Computed values

amorphous InGaZnO4 of low density (4.75 g/cm³), Zn atom (bonded to 4 O; 2.47 Å from the defect) at interstitial H (charge +1; as a hydroxyl; nearest metals Zn at 2.5 Å, In at 2.6 Å, Zn at 2.6 Å, In at 2.8 Å and In at 3.0 Å) | r²SCAN (remark: such values missed their lab check; a learned potential made the glass) | C_Q(⁶⁷Zn): -23.5 MHz | electric field gradient asymmetry parameter: 0.51